Computed values

1. Pca2_1 Hf0.5Zr0.5O2 (111) slab in vacuum (5 cation layers), polar axis c, Hf and Zr in alternate planes, in-plane lattice relaxed, with areas as cut, with 1 × (OH⁻ added on the positive face and H⁺ added on the negative face) per 45 Å² cell: r2SCAN on r2SCAN+rVV10 geometries (remark: not checked against measurements; sensitive to the arrangement of H) difference in vacuum energy level, positively poled face minus negatively poled face 0.11 eV
2. amorphous Ta2O5 with 4.7 OH per 100 Å² of surface, reaction O-H* + MoO2Cl2 → O-MoO2Cl* + HCl at a full inhibitor layer of trimethoxy(propyl)silane (bound by Si(nPr)(OMe)3 + H* → SiC5H13O2* + CH4O; 1.6 per nm²), 1.27 nm² supercell: r2SCAN+rVV10 (remark: one patch of a glass that a learned potential made; the slab has a lower form) transition-state Bader charge of the reacting O atom -1.22 e, transition-state Bader charge of the reacting H atom 0.56 e, transition-state Bader charge of the reacting Mo atom 2.59 e, transition-state Bader charge of the reacting Cl atom -0.67 e